1. SrGa2Te4 in Cccm: r²SCAN+rVV10 bulk modulus 28 GPa
2. CaTaAs2 in R-3m: r2SCAN colour CIELAB (L*) 64, colour CIELAB (a*) 9, colour CIELAB (b*) 1, colour CIELAB (C*) 9
3. Y5Zn2Sb in I4/mcm: r2SCAN mean Bader basin volume (Y) 19.9 Å³, mean Bader basin volume (Zn) 32.2 Å³, mean Bader basin volume (Sb) 43.3 Å³
4. YbRuRhGe2 in I-4m2: r2SCAN colour CIELAB (L*) 74, colour CIELAB (a*) 2, colour CIELAB (b*) 3, colour CIELAB (C*) 3
5. CrFePd4 in P4/mmm: r2SCAN log moment slope with log volume 0.53, hydrostatic bulk modulus 166 GPa
6. Mg2Ir3Al9 in Cmcm: r2SCAN mean Bader charge (Mg) 1.64 e, mean Bader charge (Ir) -5.32 e, mean Bader charge (Al) 1.41 e
7. K3LiTl2I6 in C2/m: r²SCAN+rVV10 formation energy -1.3 eV/atom
8. Ca2GaBiP in P21/m: r²SCAN+rVV10 states at the Fermi level per eV per atom of its element (Ca 3d) 0.26, states at the Fermi level per eV per atom of its element (Ga 4s) 0.097, states at the Fermi level per eV per atom of its element (Ga 4p) 0.51, states at the Fermi level per eV per atom of its element (Bi 6s) 0.020, states at the Fermi level per eV per atom of its element (Bi 6p) 0.43, states at the Fermi level per eV per atom of its element (P 3p) 0.21
9. In4Ga2Bi in Cmmm: r2SCAN resistivity times mean free path along worst axis 13.6 ×10⁻¹⁶ Ω m²
10. Pd4CuAg in P4/mmm: r2SCAN mean Bader charge (Pd) -0.10 e, mean Bader charge (Cu) 0.27 e, mean Bader charge (Ag) 0.13 e
11. AcUN3 in Pm-3m: r2SCAN electrons per atom (filled shells, Ac 6d) 1.1, band centre from the valence band top (filled shells, Ac 6d) -2.97 eV, electrons per atom (filled shells, Ac 5f) 0.3, band centre from the valence band top (filled shells, Ac 5f) -2.47 eV, electrons per atom (filled shells, U 6d) 1.9, band centre from the valence band top (filled shells, U 6d) -3.67 eV
12. Y2PdPt in P4/mmm: r2SCAN states at Fermi level with spin-orbit coupling 0.54 per eV per atom
13. BaLaCuTe3 in P21/m: r²SCAN+rVV10 electron mass (along b) 0.31 m_e, electron mass (at 3° from a) 0.40 m_e, electron mass (at 3° from the normal to the ab plane) 3.3 m_e
14. AgBF4 in Cmcm: r2SCAN energy above hull 12 meV/atom, cohesive energy 4.60 eV/atom, density 4.04 g/cm³
15. Ba2NiReO6 in Fm-3m: r²SCAN+U reflectance (450 nm) 20 %, reflectance (550 nm) 18 %, reflectance (633 nm) 16 %, reflectance (650 nm) 15 %
16. CsSrNbSe4 in P2_1/m: r²SCAN+rVV10 formation energy -1.5 eV/atom
17. LiCeCuS3 in P2_1/m: r²SCAN shifted to the HSE06 gap refractive index at long wavelengths 3.28, electronic permittivity 10.8, refractive index at 589 nm 2.81, birefringence at long wavelengths 0.542, birefringence at 589 nm 0.447, onset of direct absorption at 1 per μm 1.20 eV
18. Sc5MgSb6 in C2/m: r²SCAN+rVV10 states at the Fermi level per eV per atom of its element (Sc 3d) 0.16, states at the Fermi level per eV per atom of its element (Sb 5s) 0.004, states at the Fermi level per eV per atom of its element (Sb 5p) 0.26
19. CrZn8 in I4/mmm: r2SCAN log moment slope with log volume 0.52, hydrostatic bulk modulus 95.0 GPa
20. MgIr2Ge in Cmcm: r2SCAN calculated band gap 0.0 eV
21. Ti4PdIn in P4/mmm: r2SCAN mean Bader charge (Ti) 0.63 e, mean Bader charge (Pd) -1.55 e, mean Bader charge (In) -0.96 e
22. Ba2MgGa2 in Immm: r2SCAN volume 34 Å³/atom
23. HgUCl4 in C2/c: HSE06 calculated least direct gap 1.58 eV
24. CeY2UO8 in Pmmm: r2SCAN electron mass (along a) 1.3 m_e, electron mass (along b) 24 m_e